First-principles data

At the HSE06-D3(BJ)//r²SCAN+rVV10 level, bis(tert-butylimido)bis(dimethylamido)molybdenum adsorbed on a full inhibitor layer of butylphosphonic acid (bound by BuPO3H2 + OH* → PC4H10O3* + H2O; 3.4 per nm²), less one molecule per cell, on amorphous SiO2 surface bearing 4.1 OH groups per nm² (1.45 nm² cell) (remark: not checked against measurements; one patch of a glass that a learned potential made; the slab has a lower form) shows an energy of molecular adsorption, with negative values meaning bound of -1.08 eV.